Calculated properties

With ωB97X-D3(BJ), we obtain for the gas-phase insertion Ru(CH3)Cp(CO)2 + SiCl2 → Ru(SiCl2CH3)Cp(CO)2 an interatomic distance of the former Ru–C bond in the product of 3.62 Å, a Mayer bond order (MBO) of the cleaved Ru–C bond in the product of 0.00, a length of the new ruthenium–silicon bond in the reaction product of 2.32 Å, a MBO(Ru–Si) for the new bond in the product of 0.90, a length of the new silicon–carbon bond in the reaction product of 1.86 Å and a MBO(Si–C) for the new bond in the product of 1.18.